{"compound": "ordered Hf0.8Ti0.2Zn(110) surface", "space_group": "P4/mmm", "system": "slab thickness = 9.1 Å", "method": "PET-OMAD-S (machine-learned potential)", "surface energy γ [J/m²]": 1.92}